Simulation summary

Calculations on polar orthorhombic (Pca21) ZrO2 with In on 12.5% of the cation sites and compensating vacancies on 3.12% of the O sites (cell and ions relaxed to zero stress, single Zr28In4O62 SQS cell, single-domain state, 1 along the long axis, 3 along P measured from the fluorite phase) with LDA (remark: not checked against measurements) yield a piezoelectric constant e33 of -1.41 C/m², a piezoelectric constant e31 of -0.89 C/m², a piezoelectric constant e32 of -1.38 C/m², a piezoelectric constant e15 of -0.03 C/m² and a piezoelectric constant e24 of 0.72 C/m². With transition-state theory on ωB97M-V//r2SCAN+rVV10, we obtain for the reaction GeH4 → GeH3* + H* (with the H going to the surface's N, opening one of the surface's Si-N bonds) on a-Si3N4 with 4.3 NH2/nm² and 4.3 NH/nm² (A = 1.16 nm², P = 10 Pa) (remark: r2SCAN+rVV10 missed its lab check on sticking probabilities; its edge-sharing tetrahedra may be unusually reactive; one patch of a glass that a learned potential made; the product can fall back, so it assumes a further step that takes 1 s; the slab has a lower form) a log10 of the net rate per site in s⁻¹, ignoring competing reactions (150 °C) of -13.3, a log10 of the net rate per site in s⁻¹, ignoring competing reactions (250 °C) of -12.9, a log10 of the net rate per site in s⁻¹, ignoring competing reactions (350 °C) of -12.5 and a log10 of the net rate per site in s⁻¹, ignoring competing reactions (450 °C) of -12.3. Calculations on SiHCl3* → SiCl3* + H* on Ru(0001) with rev-vdW-DF2 (remark: this method missed its lab check; it probably has a faster way to split; the saddle is mainly another motion than the bond's breaking) yield an activation barrier from the adsorbed reactant of 0.12 eV and an energy of the transition state relative to the gas-phase reactant of -0.45 eV. With harmonic transition-state theory on r2SCAN+rVV10//rev-vdW-DF2, we obtain for the reaction Al(CH2CHCH2)Cl2* → AlCl2* + CH2CHCH2* on Al/Rh-terminated RhAl(110) (remark: the same calculation in rev-vdW-DF2 missed its lab check on barriers) a log10 of the forward rate constant in s⁻¹ (200 °C) of 10.2, a log10 of the forward rate constant in s⁻¹ (300 °C) of 10.6, a log10 of the forward rate constant in s⁻¹ (400 °C) of 10.9, a log10 of the backward rate constant in s⁻¹ (300 °C, per site at unit coverages) of 7.4 and a log10 of the reaction probability per collision from the gas (300 °C) of 0.0.